DFT results

NaNb2O8P (space group #19) / DFT (r2SCAN) / minimum phosphorus–oxygen bond distance d_min 1.53 Å / minimum niobium–oxygen bond distance d_min 1.81 Å / minimum sodium–oxygen bond distance d_min 2.35 Å
Cu3O6Se (space group #36) / DFT (r2SCAN) / minimum selenium–oxygen bond distance d_min 1.65 Å / minimum copper–oxygen bond distance d_min 1.86 Å
Sc4CoPdCu2 (space group R-3m) / DFT (r2SCAN) / minimum scandium–copper bond distance d_min 2.70 Å / minimum scandium–cobalt bond distance d_min 2.73 Å / minimum scandium–palladium bond distance d_min 2.82 Å
LaCaN (space group #129) / r2SCAN+rVV10 / minimum calcium–nitrogen bond distance d_min 2.45 Å / minimum lanthanum–nitrogen bond distance d_min 2.48 Å
Mn6CrB2 (space group #71) / DFT (r2SCAN) / NN B–B separation 1.81 Å / minimum manganese–boron bond distance d_min 2.18 Å / minimum chromium–boron bond distance d_min 2.39 Å / minimum chromium–manganese bond distance d_min 2.45 Å
Ti3Ni3PdAs4 (space group Pm) / DFT (r2SCAN) / minimum nickel–arsenic bond distance d_min 2.29 Å / minimum palladium–arsenic bond distance d_min 2.45 Å / minimum titanium–arsenic bond distance d_min 2.54 Å
FeWTa6 (space group #139) / DFT (r2SCAN) / minimum tantalum–iron bond distance d_min 2.75 Å / minimum tantalum–tungsten bond distance d_min 2.75 Å / NN Ta–Ta separation 2.84 Å
CoRbSeCl6 (space group #1) / r2SCAN+U+rVV10 / minimum selenium–chlorine bond distance d_min 2.19 Å / minimum cobalt–chlorine bond distance d_min 2.25 Å / minimum rubidium–chlorine bond distance d_min 3.31 Å
Ag4Cl2F3 (space group #15) / DFT (r2SCAN) / minimum silver–fluorine bond distance d_min 2.24 Å / minimum silver–chlorine bond distance d_min 2.46 Å
Th2PI2 (space group #164) / r2SCAN+rVV10 / minimum thorium–phosphorus bond distance d_min 2.84 Å / minimum thorium–iodine bond distance d_min 3.27 Å
ZnMg2BaSe4 (space group #63) / r2SCAN+rVV10 / minimum zinc–selenium bond distance d_min 2.40 Å / minimum magnesium–selenium bond distance d_min 2.74 Å / minimum barium–selenium bond distance d_min 3.19 Å
CuAl2S4 (space group P-42m) / DFT (r2SCAN) / minimum aluminum–sulfur bond distance d_min 2.26 Å / minimum copper–sulfur bond distance d_min 2.30 Å
RhLaCa2O6 (space group #14) / DFT (r2SCAN) / minimum rhodium–oxygen bond distance d_min 1.94 Å / minimum lanthanum–oxygen bond distance d_min 2.30 Å / minimum calcium–oxygen bond distance d_min 2.31 Å
Co3Fe2 (space group #139) / DFT (r2SCAN) / minimum iron–cobalt bond distance d_min 2.43 Å
IrLi6O6 (space group #148) / DFT (r2SCAN) / minimum lithium–oxygen bond distance d_min 1.93 Å / minimum iridium–oxygen bond distance d_min 1.94 Å
Zr2HfSe4 (space group #12) / DFT (r2SCAN) / minimum hafnium–selenium bond distance d_min 2.64 Å / minimum zirconium–selenium bond distance d_min 2.69 Å